Calculated properties

At the r2SCAN level, barium strontium calcium selenide (BaSr2CaSe4) in P2/m (-2% uniaxial strain along [100]) shows a volume of 30.9 A^3/atom.